DFT results

| Crystal | Symmetry | System | Theory | Remark | Surface energy γ [J m⁻²] |
|---|---|---|---|---|---|
| (110) FePtGa2 surface | P4/mmm | 6.3 Å thin film | PBEsol | doubtful | 1.46 |